Computed values

| Crystal | Symmetry | System | Functional | Remark | Result |
|---|---|---|---|---|---|
| FeGaMn | #107 | Ni substituting for Fe, Ni doping level: 11.1% | GGA-PBEsol | doubtful | a 2.618 Å; c lattice constant 9.976 Å; doped-site bond distance d_avg, averaged over the 12 nearest neighbours 2.509 Å; relative change in volume per atom 0.993 % |
| LiSe2TlZn | #156 | - | r2SCAN+rVV10 | - | a 4.138 Å; c lattice constant 7.907 Å |